We ran a mean-field microkinetic model on rev-vdW-DF2 (worse than guessing on published processes) on ABC-type thermal Rh ALD on Rh(111) (A: Rh(acac)(CO)$_2$, B: O$_2$, C: CH$_3$OH) (doses: 10 Pa for 2 s then 100 Pa for 10 s then 100 Pa for 10 s, with 5 s purges, acac: acetylacetonate) (remark: this model missed its lab check; depends on steps whose barriers are unknown; the model has no sink for the precursor's carbon, so any that stays limits growth; self-limited growth) and found that its net Rh loading per cycle at T = 100 °C is 0.96 atoms/nm² and its net Rh loading per cycle at T = 200 °C is 4.3 atoms/nm².